First-principles data

According to HSE06 hybrid DFT, a Zr atom (bonded to 6 O at 2.01 to 2.18 Å; 2.7 Å from the defect's centre; 3.0 Å into the amorphous ZrO2 from the interface) at interstitial H (charge +1; 4.1 Å into the amorphous ZrO2 from the interface) in a stack of amorphous ZrO2 film on amorphous Al2O3 (remark: one small model of the interface) has an intrinsic-atomic-orbital (IAO) charge of Zr (ground state) of 1.60 e.